compound, symmetry, system, method, remark, result
Fe2Ni3, I4/mmm, -, r²SCAN, -, volume 11 Å³/atom
TiPdSi, F-43m, -, HSE, -, calculated smallest direct gap 2.104 eV
ScAu4Sn, P6/mmm, -, WC, -, calculated band gap 0.0 eV
SiS2, P3_221, P = 4.5 GPa, HISS, -, lowest optical phonon at the zone centre (negative if imaginary) 81.14 cm⁻¹
MgBeZn2S4, P3m1, -, r²SCAN, -, volume 19 Å³/atom
calcium ferrite-type SrSc2O4, -, -, HSE12s, -, calculated band gap 5.5 eV
PbCd3Zn2Se6, Cm, -, r²SCAN, -, lattice constant a 15.40 Å; lattice constant b 4.229 Å; lattice constant c 10.70 Å; density 5.858 g/cm³; mean distance to the nearest neighbour 2.558 Å; β of the conventional cell 110.9 °
Ta2V2CN, P3m1, using the Ta2Nb2CN cell parameters, r²SCAN, -, "density of states within about 0.2 eV of the Fermi level 0.551 states/eV per atom; Drude plasma energy (mean over directions) 3.773 eV; Drude plasma energy (in the basal plane) 3.728 eV; Drude plasma energy (along c) 3.860 eV; resistivity times mean free path, ρλ (mean over directions) 13.59 10⁻¹⁶ Ω m²; resistivity times mean free path, ρλ (in the basal plane) 13.17 10⁻¹⁶ Ω m²"
WSnSe3Te, P3m1, -, r²SCAN+rVV10, -, volume 24 Å³/atom
Co4Si, I4/m, -, r²SCAN, without LO-TO splitting, highest zone-center phonon frequency 329 cm-1
CSi2Ge2, Cm, -, r²SCAN, -, volume 17 Å³/atom
Ta2NbWRu2, Cmmm, "under uniaxial strain of +3% in the [001] direction, other dimensions fixed", PET-OMAD-S (machine-learned potential), -, "energy relative to the unstrained cell 14.80 meV/atom; uniaxial stress, positive in tension 9.786 GPa"
YOF, Pnma, -, PET-OMAD-S (machine-learned potential), without LO-TO splitting, highest zone-center phonon frequency 577 cm-1
Sr2MgH6, P-3m1, -, OFR2, -, formation energy -0.5 eV/atom
FrScSe2, R-3m, using the FrLuSe2 cell parameters, r²SCAN, -, lowest optical phonon at the zone centre (negative if imaginary) 45.63 cm⁻¹; mean electronic relative permittivity 5.902; long-wavelength refractive index (mean over directions) 2.429; birefringence (extraordinary less ordinary index) -0.242
NaLiSnO3, C2, -, GGA-PBEsol, -, bulk modulus 63 GPa